Calculated properties

r2SCAN gives Au2In (space group P63/mmc) a density of 14.73 g/cc, an average nearest-neighbor distance ⟨dNN⟩ of 2.806 Å, a cell length a of 4.803 Å, a unit-cell edge length c of 5.742 Å and an Au-site bond distance averaged over the first neighbor shell of 3.040 Å.